Simulation summary

Within transition-state theory on ωB97M-V//PBE0-D3(BJ), the gas-phase reaction SiF3(StBu) → SiF3(SH) + Me2C=CH2 (remark: not checked against measurements) is found to have a lg(k∞/s⁻¹) at T = 200 °C of -6.3, a lg(k∞/s⁻¹) at T = 300 °C of -2.8 and a lg(k∞/s⁻¹) at T = 400 °C of -0.2.
A surface Si atom (bonded to 3 Si, and to C of the adsorbate; 0.4 Å below the adsorbate-free surface's top heavy atom; one of 2 alike) beside intact adsorbed C2H2 on clean Si(100)-p(2×2) surface with asymmetric dimers (coverage 0.85 per nm²) was studied in r2SCAN on r2SCAN+rVV10 geometries, where its ground-state Bader charge of Si equals 0.67 e, its Q_Bader of Si (final state, incl. core-hole charge) equals -0.69 e and its spread of the Si 2p3/2 initial-state shifts across like atoms (highest minus lowest) equals 0.24 eV.
The initial uptake of dichlorobis(cyclopentadienyl)hafnium after the inhibitor acetylacetone (enol) (100 Pa; a full layer wherever it stays) on clean ruthenium (0001) versus OH-terminated amorphous HfO2 (6.7 OH/nm²) (precursor at 10 Pa) was studied in transition-state theory on rev-vdW-DF2//r2SCAN+rVV10 (no better than guessing on published processes) (remark: this method missed its lab check on sticking probabilities; first steps on ideal surfaces, not a film's selectivity; one patch of a glass that a learned potential made; the limits are for a further step that takes 1 s or no time; this approach missed its lab check on selectivity; uptake on HfO2 is rough; uptake on Ru(0001) is rough), where its lower bound on log10 of the ratio of uptake rates, Ru(0001) to HfO2, at 150 °C equals 15.9, its lower bound on log10 of the ratio of uptake rates, Ru(0001) to HfO2, at 250 °C equals 12.3, its upper limit of the common logarithm of the uptake rate on Ru(0001) divided by that on HfO2, 150 °C equals 17.3 and its upper limit of the common logarithm of the uptake rate on Ru(0001) divided by that on HfO2, 250 °C equals 13.6.
The H_i–H_i pair in ordered Hf0.5Zr0.5O2 (space group Pc, #7) (polar orthorhombic phase, Hf and Zr in alternate (001) planes, charge -1, spin 1/2, about C1 symmetry, nucleus: O with 1 H at 2.02 Å, 2 Hf at 2.06 to 2.07 Å and 1 Zr at 2.25 Å, 2.25 Å from the atom with the most spin) was studied in PBEsol on HSE06 geometries (remark: this charge is never the stable one), where its Fermi contact hyperfine coupling a_iso of ¹⁷O equals -15.1 MHz, its electron–nuclear dipolar coupling constant T for ¹⁷O (A∥ = A_iso + 2T) equals -2.99 MHz, its eQV_zz/h at the ¹⁷O nucleus equals 1.25 MHz and its Voronoi atomic spin population ρ equals 0.021 electrons.
Al(CH3)3* → Al(CH3)2* + CH3* on CH3-precovered, Al-terminated θ-CuAl2(001) (4.1 CH3/nm²) (1.46 nm² cell) was studied in rev-vdW-DF2 (remark: this method missed its lab check on clean surfaces' barriers; the surface itself rearranges; the saddle has no imaginary mode on a rigid slab), where its energy barrier for the surface reaction from the adsorbed initial state equals 0.32 eV.
Within ωB97M(2) with measured sublimation enthalpies and rev-vdW-DF2's formation energy of the solid, the reaction WOF4(g) + 4 SiH3CH3(g) → WSi2(s) + 2 SiF2(g) + CO(g) + 15/2 H2(g) + 3 CH3(g) (remark: the same calculation in ωB97M-V missed its lab check) is found to have a reaction enthalpy ΔH at T = 298 K of 6.75 eV.
Within transition-state theory on rev-vdW-DF2//r2SCAN+rVV10, the reaction O-H* + MoO2Br2 → O-MoOBr2(OH)* on TiN(111) capped by 1 ML O in the next-layer N positions, with one in three O bearing H (0.93 nm² cell, gas at 10 Pa) (remark: this method missed its lab check on sticking probabilities; crowded by its periodic images; the adsorbed molecule is an ion) is found to have a log10 k_fwd (k_fwd in s⁻¹, adsorbed reactant) at 250 °C of 12.4 and a log10 of the site-normalized forward reaction rate in s⁻¹ at 250 °C, treating the reaction as irreversible of 4.1.
Nb (space group Im-3m, #229) (in shear on (123) along [11-1], other stresses relaxed) was studied in PBEsol (remark: not checked against measurements), where its engineering shear strain at peak shear stress equals 26.2 %.
An O atom (bonded to 1 Al at 1.88 Å and 2 Zr at 2.05 to 2.14 Å; 2.8 Å from the defect's centre; 1.7 Å into the amorphous ZrO2 from the interface) at an O vacancy (charge +2; 3.1 Å into the amorphous ZrO2 from the interface) in a stack of bilayer of a-ZrO2 on top of a-Al2O3 was studied in HSE06 (remark: one small model of the interface; includes a wider rearrangement of the stack), where its ground-state IAO charge of O equals -0.84 e.
the reaction CH3CHO* + O* → CH3CO* + OH* on the W(110) surface was studied in harmonic transition-state theory on r2SCAN+rVV10//rev-vdW-DF2 (remark: the same calculation in rev-vdW-DF2 missed its lab check on barriers), where its log10(k_f/s⁻¹) at 200 °C, per site at unit coverages equals -3.2, its log10(k_f/s⁻¹) at 300 °C, per site at unit coverages equals -0.3, its log10(k_f/s⁻¹) at 400 °C, per site at unit coverages equals 1.7 and its base-10 logarithm of the per-site reverse rate constant in s⁻¹ at 300 °C and unit coverages equals 4.9.
gaseous BH3 (name: borane) was studied in ωB97X-D3(BJ), where its harm. freq. (mode 1/6, ascending) equals 1157 cm⁻¹, its harm. freq. (mode 2/6, ascending) equals 1207 cm⁻¹, its harm. freq. (mode 3/6, ascending) equals 1207 cm⁻¹, its harm. freq. (mode 4/6, ascending) equals 2568 cm⁻¹, its harm. freq. (mode 5/6, ascending) equals 2703 cm⁻¹ and its harm. freq. (mode 6/6, ascending) equals 2703 cm⁻¹.
Within HSE06 on r2SCAN+rVV10 geometries, cerium-doped Pca2_1 HfO2 (6.25% of cation sites) with the dopants filling neighbouring cation planes perpendicular to the polar c axis successively (stress-free, Hf30Ce2O64 cell, uniform polarization reversal with oxygen crossing the cation planes, through Pbcm) is found to have a calculated E_g (at the transition state) of 3.83 eV.